Calculated properties

Al<sub>5</sub>As<sub>6</sub>Ga (P-4m2), point defect As<sub>Al</sub><sup>0</sup> (site 1 of 3), supercell size: 48 atoms by r²SCAN → lowest photon energy hν with α ≥ 10 μm⁻¹ 2.767 eV, power reflection coefficient at 589 nm 29.00 %, index of refraction n for 589 nm light 3.311, k at 589 nm 0.266, index of refraction n for 193 nm light 1.303, k at 193 nm 2.733
ordered HgS<sub>0.6</sub>Se<sub>0.4</sub> (C2) by PET-OMAD-S+D3(BJ) (machine-learned potential) → shear modulus (VRH average) 12.28 GPa, VRH Young's modulus 34.46 GPa, Poisson's ratio from the Hill-averaged bulk and shear moduli 0.403
cubic CdCl<sub>3</sub>Cs, point defect H<sub>i</sub><sup>0</sup>, pure-element reservoirs, 35-atom supercell by r²SCAN → defect formation energy 2.06 eV
Hf<sub>2</sub>SSe<sub>5</sub>Ta (P3m1), point defect S<sub>Se</sub><sup>0</sup> (site 5 of 5), supercell size: 36 atoms by vdW-DF2 → electronic density of states near the Fermi level (within about 0.4 eV) 0.283 states/eV per atom
AgCu<sub>8</sub> (R-3), (10-11) slab, 7.6 Å slab by r²SCAN → vacuum work function 4.36 eV
Ti6Bi2N (P-3m1), (0001) surface, 4.8 Å film by PBEsol+DMFT → largest paramagnetic-state d-shell local moment at long times 0.360 Bohr magnetons, largest instantaneous d-shell moment m<sub>inst</sub> 1.692 Bohr magnetons, effective mass enhancement 1.373
Rb2Mg3GeP4 (C222), neutral He interstitial, 30-atom cell, from the pure elements by MACE-MPA-0 (machine-learned potential) → defect formation energy 0.08 eV
C<sub>3</sub>HfTi<sub>2</sub> (I4/mmm), (100) slab, 9.4 Å slab by HSE → vacuum work function 3.56 eV
Pd<sub>4</sub>Sn (Fdd2), (100) slab, 9.6 Å slab by HSE (remark: doubtful: the cells may differ in a second way, such as a distortion that only some of them made, so their differences needn't come from the stated change) → vacuum work function 4.90 eV
Al<sub>2</sub>CoFe<sub>4</sub> (R-3m), (0001) slab, 11.5 Å slab by vdW-DF2 → vacuum work function 4.71 eV
CoNiPt<sub>2</sub> (I4/mmm), (100) slab, 3.8 Å slab by r²SCAN → electronic density of states near the Fermi level (within about 0.2 eV) 0.953 states/eV per atom, spin polarisation near the Fermi level -64.84 %, maximum local spin moment 2.301 Bohr magnetons
Se<sub>6</sub>TaZr<sub>2</sub>, point defect Ta<sub>Zr</sub><sup>0</sup> in a sheet, pure-element reservoirs, 36-atom supercell by GGA-PBEsol → defect formation energy 1.61 eV
Ba<sub>3</sub>Ge<sub>4</sub>Pd<sub>2</sub> (C2/m), (110) slab, 11.9 Å slab by HSE12s (remark: doubtful: it includes the strain energy of another functional's geometry) → surface energy 0.71 J/m2
AgAlO2 (I-42d), neutral Ag interstitial, 32-atom cell by TM → calculated largest E<sub>g</sub> near the Fermi energy 0.374 eV, calculated highest occupied to lowest unoccupied eigenvalue gap 0.000 eV; vs observed: undoped AgAlO2 (orthorhombic β, Pna21): band gap 2.95 eV
Ga<sub>3</sub>Y<sub>4</sub>Zn (Pmm2) by r²SCAN → cell parameter a 4.094 Å, b lattice parameter 4.278 Å, c-axis lattice parameter 10.93 Å
Ge<sub>5</sub>Si<sub>6</sub>Sn<sub>3</sub> (P1), point defect Pb<sub>Sn</sub> (next to 1 Ge, 1 Si and 2 Sn), 1 of 6 replaced by r2SCAN+SOC → calculated highest occupied to lowest unoccupied eigenvalue gap 0.000 eV
B2 Mn2 Y1 (I4/mmm, no. 139), neutral Y on the Mn site, 25-site supercell, all Δμ = 0 relative to the elemental phases by r2SCAN+rVV10 → defect formation energy 4.10 eV
ordered Ag<sub>3</sub>In<sub>0.5</sub>Al<sub>0.5</sub> (R-3), point defect Mg<sub>In</sub>, 1 of 4 replaced by r²SCAN → electronic density of states near the Fermi level (within about 0.4 eV) 0.273 states/eV per atom
V<sub>4</sub>W<sub>5</sub> (I4/mmm), (100) slab, 9.2 Å slab by r²SCAN → magnetization M 0.48 Bohr magnetons per atom
Cu<sub>2</sub>Ni<sub>2</sub>Ru (R-3m), (10-11) slab, 4.4 Å slab by HSE (remark: doubtful: it includes the strain energy of another functional's geometry) → surface energy 2.16 J/m2
layered perovskite Sr2RuO4 (I4/mmm), Y substituting for Ru, 1 in 5 by SevenNet-l3i5 (machine-learned potential) → substitution energy E<sub>sub</sub> -5.63 eV
ε-In<sub>2</sub>S<sub>3</sub>, point defect Ir<sub>In</sub>, 1 of 12 replaced by HSE (remark: doubtful: it includes the strain energy of another functional's geometry) → substitution energy E<sub>sub</sub> 0.61 eV
Y6SiS5 (C2/m), Se substituting for S (site 2 of 3), 5% Se by r²SCAN → electronic density of states near the Fermi level (within about 0.4 eV) 0.371 states/eV per atom
BFe<sub>6</sub>Ge<sub>2</sub> (P-62m), point defect V<sub>Fe</sub><sup>0</sup> (13-fold site), supercell size: 27 atoms by TM → electronic density of states near the Fermi level (within about 0.4 eV) 0.601 states/eV per atom, spin polarisation near the Fermi level -43.60 %, total magnetization of the cell 35.73 Bohr magnetons, maximum local spin moment 2.324 Bohr magnetons
In<sub>2</sub>P<sub>2</sub>Sr (R-3m), (11-20) slab, 8.2 Å slab by HSE → ionization potential 3.79 eV
Al3InBr12 (C2) by r2SCAN+D3(BJ) → V/N 28.1 Å^3/atom
ordered Ga<sub>0.375</sub>Al<sub>0.625</sub>As (Cm) by DD-PBE0+SOC → calculated largest E<sub>g</sub> near the Fermi energy 1.601 eV, calculated highest occupied to lowest unoccupied eigenvalue gap 1.601 eV
Ga<sub>2</sub>InN<sub>3</sub>Ti<sub>9</sub> (P-3m1) by PBEsol+DMFT → largest paramagnetic-state d-shell local moment at long times 0.230 Bohr magnetons, largest instantaneous d-shell moment m<sub>inst</sub> 1.610 Bohr magnetons, effective mass enhancement 1.290
CoSnTi (P6<sub>3</sub>/mmc), (10-10) slab, 11.4 Å slab by HSE → vacuum work function 4.80 eV
Ta4WC5 (C2/m), (100) surface, 13.5 Å film by r²SCAN → surface energy 3.25 J/m2
CdCsLiO<sub>2</sub> (C2/m) by r²SCAN → shear modulus (VRH average) 13.76 GPa, VRH Young's modulus 37.76 GPa, Poisson's ratio from the Hill-averaged bulk and shear moduli 0.372, polycrystalline longitudinal sound velocity 3.534 km s⁻¹, aggregate shear-wave velocity V<sub>S</sub> 1.594 km s⁻¹, θ<sub>D</sub> from the mean sound velocity 206.4 K
TiAl3-type Pd3In (I4/mmm), Lu substituting for Pd (site 1 of 2), 6.67% Lu by r²SCAN → cell parameter a 4.147 Å, c-axis lattice parameter 7.635 Å, average bond length at the dopant site (12 nearest neighbors) 2.874 Å, per-atom volume change ΔV/V<sub>0</sub> 2.697 %